Computed values

unpassivated Si(111)-2×2 surface with silicon adatoms, reaction GeH3C4H9(g) → GeH2C4H9* + H* (dissociative adsorption; GeH2C4H9 goes to the Si adatom and H to the Si rest atom) at an adatom and the nearest rest atom (bare Si and bare Si), A = 1.54 nm² per surface cell by r²SCAN+rVV10 -> Ge-Si distance at the transition state (a bond that the reaction forms) 2.95 Å, H-Si distance at the transition state (a bond that the reaction forms) 1.91 Å, Ge-H distance at the transition state (a bond that the reaction breaks) 1.73 Å, lower bound on the transition state's imaginary frequency 703 cm-1